Simulation summary

Task: estimate the PBE0-D3(BJ)/SMD//B3LYP-D4 result for aqueous Ta-O scission with H2PO4⁻ as the etching species (TaO(OH)2-OTaO(OH)2 cluster for Ta2O5) (pathway with the entering group first bound to the metal, at 1 M etchant with 3 more explicit waters) (remark: this method missed its lab check; the change with temperature is unreliable; rough, as its top isn't a saddle; the metal has fewer neighbors than in many solids, so may react far more easily than its film; the metal may hold too few waters; ωB97M-V's barriers on metals are below measured ones; forms with a further bridge, which can be much lower, were left out).
Answer: base-10 logarithm of the per-bond Eyring rate in s⁻¹ at 80 °C and an etchant concentration of 1 mol L⁻¹ 5.6 and base-10 logarithm of the per-bond Eyring rate in s⁻¹ at 160 °C and an etchant concentration of 1 mol L⁻¹ 6.7

Task: estimate the LC-ωPBE-D3(BJ)/SMD//B3LYP-D4 result for the aqueous reaction SiF3-N(SiH3)2 + H3PO4 + H3O⁺ (Si–N cleavage, silicon nitride cluster model) (3 additional explicit water molecules, 1 M preassociated etchant, associative pathway) (remark: this method missed its lab check; the change with temperature is unreliable; ωB97M-V's Si-N barriers are far below those from measured etch rates).
Answer: common logarithm of the transition-state theory (TST) rate per bond per second with 1 molar pre-associated etchant at 80 °C 6.6 and common logarithm of the transition-state theory (TST) rate per bond per second with 1 molar pre-associated etchant at 160 °C 5.9

Task: estimate the LC-ωPBE-D3(BJ)/SMD//B3LYP-D4 result for Si–N bond cleavage in Si(NH2)2(OH)-NHSiH3 (silicon nitride cluster model) via acid hydrolysis with aqueous H3O⁺ (associative attack at 1 molar etchant, with 3 more water molecules included explicitly) (remark: this method missed its lab check; the change with temperature is unreliable; probably overstates the barrier, as another protonated group would leave first; ωB97M-V's Si-N barriers are far below those from measured etch rates).
Answer: base-10 logarithm of the per-bond Eyring rate in s⁻¹ at 80 °C and an etchant concentration of 1 mol L⁻¹ 5.0 and base-10 logarithm of the per-bond Eyring rate in s⁻¹ at 160 °C and an etchant concentration of 1 mol L⁻¹ 6.2

Q: What does r2SCAN-D4/SMD//B3LYP-D4 give for the aqueous cleavage of the Si-N bond of Si(NHSiH3)3-NH2 (a cluster model of silicon nitride) by water (helped by acetic acid) (3 further explicit waters, etchant at 1 mol/L, associative path) (remark: this method missed its lab check; the change with temperature is unreliable; ωB97M-V's Si-N barriers are far below those from measured etch rates)?
A: The base-10 logarithm of the per-bond Eyring rate in s⁻¹ at 80 °C and an etchant concentration of 1 mol L⁻¹ is 6.0.